According to r²SCAN+rVV10, Ni_3/CH3–Si(111) (one CH3 on each top-layer Si atom) (minimum-energy configuration found, non-reacted with the surface) (remark: this method missed its lab check; an atom lies within the surface; the flat form isn't level) has a binding energy per atom against isolated adatoms (positive if bound) of 0.14 eV, an energy per atom relative to the bulk metal of 0.66 eV and a binding energy per atom against free atoms (positive if bound) of 4.19 eV.

At the HSE06+D3(BJ)//r²SCAN+rVV10 level, 4-atom Ag cluster on α-SiO2(101) (cristobalite) with a surface F density of 4.9 nm⁻² (minimum-energy configuration found, non-reacted with the surface) (remark: the same calculation in r2SCAN+rVV10 missed its lab check) shows a binding energy per atom against isolated adatoms (positive if bound) of 1.02 eV, a binding energy per atom against free atoms (positive if bound) of 1.27 eV and an energy to split into adsorbed clusters of 2 and 2 atoms of 1.07 eV.

At the PBEsol level, Rh_3 cluster on the clean TaC(100) surface (minimum-energy configuration found, non-reacted with the surface) (remark: the same calculation in r2SCAN+rVV10 missed its lab check) shows a binding energy per atom against isolated adatoms (positive if bound) of 0.44 eV, an energy to detach one atom as an isolated adatom of 0.68 eV, an energy per atom relative to the bulk metal of 0.63 eV and a binding energy per atom against free atoms (positive if bound) of 6.04 eV.

At the PBEsol level, Ru3 cluster adsorbed on the clean (-111) surface of monoclinic ZrO2 (minimum-energy configuration found, non-reacted with the surface) (remark: the same calculation in r2SCAN+rVV10 missed its lab check; rests on an intact structure that is metastable against reacting with the surface; a cluster changed between flat and heaped in this method; its magnetic state differs between methods; the flat form isn't level) shows a binding energy per atom against isolated adatoms (positive if bound) of 1.04 eV and an energy to detach one atom as an isolated adatom of 1.79 eV.

At the r²SCAN+rVV10 level, Bi ad-cluster of 6 atoms on W(110) (minimum-energy configuration found, non-reacted with the surface) (remark: this method missed its lab check) shows a binding energy per atom against isolated adatoms (positive if bound) of -0.04 eV, an energy to detach one atom as an isolated adatom of 0.16 eV, a binding energy per atom against free atoms (positive if bound) of 4.40 eV and an energy to split into adsorbed clusters of 3 and 3 atoms of 0.32 eV.

At the PBEsol level, Au_2/(2×2)-O/Ru(0001) (θ_O = 0.25 ML, O at hcp sites) (minimum-energy configuration found, non-reacted with the surface) (remark: the same calculation in r2SCAN+rVV10 missed its lab check) shows a binding energy per atom against isolated adatoms (positive if bound) of 0.09 eV, an energy to detach one atom as an isolated adatom of 0.17 eV, an energy per atom relative to the bulk metal of 0.51 eV and a binding energy per atom against free atoms (positive if bound) of 3.22 eV.

According to r²SCAN+rVV10, Ru_4 cluster on the clean GaN(10-10) surface (minimum-energy configuration found, non-reacted with the surface) (remark: this method missed its lab check; a larger cell may hold a lower, longer shape) has a binding energy per atom against isolated adatoms (positive if bound) of 1.38 eV, an energy to detach one atom as an isolated adatom of 2.04 eV, an energy per atom relative to the bulk metal of 2.30 eV, a binding energy per atom against free atoms (positive if bound) of 4.37 eV and an energy to split into adsorbed clusters of 2 and 2 atoms of 1.14 eV.

According to HSE06+D3(BJ)//r²SCAN+rVV10, Mo_6 on monolayer h-BN (minimum-energy configuration found, non-reacted with the surface) (remark: the same calculation in r2SCAN+rVV10 missed its lab check; the program warned about an electronic state) has a binding energy per atom against isolated adatoms (positive if bound) of 2.31 eV, a binding energy per atom against free atoms (positive if bound) of 2.68 eV and an energy to split into adsorbed clusters of 4 and 2 atoms of 4.27 eV.

At the r²SCAN+rVV10 level, Ru_6 on TiN(111) whose next N layer is fully replaced by O (minimum-energy configuration found, non-reacted with the surface) (remark: this method missed its lab check; an idealized termination) shows a binding energy per atom against isolated adatoms (positive if bound) of 1.20 eV, an energy to detach one atom as an isolated adatom of 2.51 eV, an energy per atom relative to the bulk metal of 2.58 eV, a binding energy per atom against free atoms (positive if bound) of 4.09 eV and an energy to split into adsorbed clusters of 3 and 3 atoms of 4.97 eV.

According to HSE06+D3(BJ)//r²SCAN+rVV10, Mo_6 on single-layer MoS2 (minimum-energy configuration found, non-reacted with the surface) (remark: the same calculation in r2SCAN+rVV10 missed its lab check) has a binding energy per atom against isolated adatoms (positive if bound) of 1.90 eV and a binding energy per atom against free atoms (positive if bound) of 3.37 eV.

According to RPBE, a 3-atom Au cluster on Cu(100) (lowest form found, unreacted with the surface) (remark: the same calculation in r2SCAN+rVV10 missed its lab check) has a binding energy per atom against isolated adatoms (positive if bound) of 0.06 eV, an energy to detach one atom as an isolated adatom of 0.12 eV, an energy per atom relative to the bulk metal of -0.26 eV and a binding energy per atom against free atoms (positive if bound) of 2.72 eV.

At the rev-vdW-DF2 level, a 3-atom Co cluster on bare Ge(100), with buckled dimers (p(2×2)) (lowest form found, including any reaction with the surface) (remark: the same calculation in r2SCAN+rVV10 missed its lab check; an atom lies within the surface; may include a change of the surface itself; it reacts with the surface, and a lower structure may well be missing) shows a binding energy per atom against isolated adatoms (positive if bound) of 0.45 eV.

At the rev-vdW-DF2 level, Ag2 cluster adsorbed on the clean (-111) surface of monoclinic HfO2 (minimum-energy configuration found, non-reacted with the surface) (remark: the same calculation in r2SCAN+rVV10 missed its lab check) shows a binding energy per atom against isolated adatoms (positive if bound) of 0.90 eV, an energy to detach one atom as an isolated adatom of 1.79 eV, an energy per atom relative to the bulk metal of 1.18 eV and a binding energy per atom against free atoms (positive if bound) of 1.59 eV.

At the HSE06+D3(BJ)//r²SCAN+rVV10 level, Al_4 cluster on the clean GaAs(110) surface (minimum-energy configuration found, non-reacted with the surface) (remark: the same calculation in r2SCAN+rVV10 missed its lab check; the flat form isn't level) shows a binding energy per atom against isolated adatoms (positive if bound) of 0.71 eV, a binding energy per atom against free atoms (positive if bound) of 3.01 eV and an energy to split into adsorbed clusters of 2 and 2 atoms of 1.58 eV.

At the rev-vdW-DF2 level, a 4-atom Au cluster on monolayer WSe2 (lowest form found, unreacted with the surface) (remark: the same calculation in r2SCAN+rVV10 missed its lab check) shows a binding energy per atom against isolated adatoms (positive if bound) of 1.20 eV, an energy to detach one atom as an isolated adatom of 1.96 eV, an energy per atom relative to the bulk metal of 1.31 eV, a binding energy per atom against free atoms (positive if bound) of 2.06 eV and an energy to split into adsorbed clusters of 2 and 2 atoms of 1.09 eV.

At the RPBE level, Mo ad-cluster of 2 atoms on Co(0001) (minimum-energy configuration found, non-reacted with the surface) (remark: the same calculation in r2SCAN+rVV10 missed its lab check) shows a binding energy per atom against isolated adatoms (positive if bound) of 0.50 eV, an energy to detach one atom as an isolated adatom of 1.00 eV, an energy per atom relative to the bulk metal of 1.74 eV and a binding energy per atom against free atoms (positive if bound) of 3.91 eV.

At the PBEsol level, Sb3 cluster adsorbed on clean alpha-Al2O3(0001) (minimum-energy configuration found, non-reacted with the surface) (remark: the same calculation in r2SCAN+rVV10 missed its lab check; the flat form isn't level) shows a binding energy per atom against isolated adatoms (positive if bound) of 1.42 eV, an energy to detach one atom as an isolated adatom of 1.88 eV and a binding energy per atom against free atoms (positive if bound) of 2.58 eV.